Computed values

With GGA-PBEsol, we obtain for monoclinic Ag4Au5Zn in P2/m (-0.5% uniaxial strain along [100]) an average DOS within approximately ±0.2 eV of the Fermi level of 0.281 states/eV per atom, a strain energy per atom of 0.179 meV atom⁻¹ and an axial stress under uniaxial loading (tensile positive) of -0.585 GPa.